Computed values

Formula, System, Theory, Remark, "Energy change from the stoichiometric interface (relative to H2 at 0 K, uncorrected) [eV per H added]"
WZ AlN(0001) between (0001)-oriented ruthenium plates with no voltage across them, "8 cation planes thick, hcp Ru strained to fit the film, abrupt single-domain model, with 1/3 H added for each outermost cation at its top interface, polarized toward the top interface", r2SCAN+rVV10, not checked against measurements; includes any change in the interface's reconstruction, -0.28
"shorted Hf0.5Zr0.5O2-based FeCAP (Pca21 phase, (111) orientation) with Rh(111) electrodes", "6 cation planes thick, ordered alloy, fcc Rh strained to fit the film, abrupt single-domain model, polarization counted from cubic fluorite, with 1/2 H added for each outermost cation at its top interface, polarized toward the top interface", PBEsol on r2SCAN+rVV10 geometries, not checked against measurements; includes any change in the interface's reconstruction, -0.61